When Mo2Fe3Co2Ni3 intermetallic (Pc) (2 + 2 superlattice) is calculated with MACE-MPA-0 (machine-learned potential), the formation energy is 0.03 eV/atom.